DFT results

| crystal | symmetry | case | method | remark | calculated band gap Eg [eV] | experimental value |
|---|---|---|---|---|---|---|
| BaGeTeO6 | P-6c2 | - | HSE06 hybrid DFT | - | 4.99 | - |
| CdGa4As4S | R3m | - | HSE06 hybrid DFT | - | 1.33 | - |
| Mn₂CdCl₆ | P3̄1m | - | r2SCAN+rVV10 | - | 3.08 | - |
| Be2Si2AsP3 | C2 | - | HSE06 hybrid DFT | - | 1.68 | - |
| Mn2PdS4 | Fd-3m | - | r2SCAN meta-GGA | - | 0.00 | - |
| TmMoO4 | C2/c | - | HSE06 hybrid DFT | 4f levels left out | 1.47 | - |
| BiTeBr | Pmmn | - | HSE06 hybrid DFT | - | 0.85 | BiTeBr (CdI2 type): band gap = 0.6 eV (approximate) |
| scheelite ZrGeO₄ | - | - | an optimally tuned hybrid with spin-orbit coupling | - | 6.47 | - |
| CdMg₄Se₅ | Cmc2₁ | - | DD-RSH-CAM with spin-orbit coupling | - | 3.87 | - |
| GaFe₈Hf₃ | R3m | - | r2SCAN meta-GGA | - | 0.00 | - |
| CsCl-type CoZr | - | NSP calculation | r2SCAN meta-GGA | - | 0.00 | - |
| Sn₂LiTe₃ | Immm | - | r2SCAN+rVV10 | - | 0.00 | - |
| Sm₂BaO₄ | Pnma | - | an optimally tuned hybrid | 4f levels left out | 5.31 | - |
| Ba₂GeAs₂ | P2₁/c | - | DD-RSH-CAM with spin-orbit coupling | - | 1.00 | - |
| V₃O₂Te₄ | C2/m | - | HSE06 hybrid DFT | - | 0.00 | - |
| ilmenite-type TlSbO3 | R-3 | - | HSE06+D3 | - | 3.35 | - |
| Ga₂CuTe₄ | I4̄2m | - | r2SCAN+rVV10 | - | 0.00 | - |
| Ba₃Tl₂O₆ | I4/mmm | - | HSE06 hybrid DFT | - | 0.09 | - |
| Sn₂Ni₂NbSc | R3m | - | r2SCAN+rVV10 | - | 0.54 | - |
| CdSr₃O₄ | Pm3̄m | - | HSE06 hybrid DFT | - | 1.86 | - |
| Gd₄CaON₄ | I4/m | - | HSE06 hybrid DFT | - | 0.74 | - |
| Sr3InSbO7 | I4mm | - | HSE06 hybrid DFT | - | 1.97 | - |
| C₆ON₄ | P2₁/c | - | HSE06+D3 | - | 6.06 | - |
| YIrAl | Pnma | - | r2SCAN meta-GGA | - | 0.00 | - |